SnGeO3 [P21/m] by HSE06+D3 -> avg. NN distance at the Sn site (5 neighbors) 2.450 angstrom